First-principles data

CsBe2MoF8 (R-3, #148) by r²SCAN+U shifted to the HSE06 gap -> energy at which direct absorption first reaches 1 per micrometre 7.24 eV, calculated absorption onset relative to the band gap 2.55 eV, energy at which direct absorption first reaches 10 per micrometre 7.42 eV, direct optical absorption coefficient α at λ = 589 nm 0.00 per μm, theoretical maximum power conversion efficiency of a 0.5 μm thick solar cell from direct absorption 0.0 %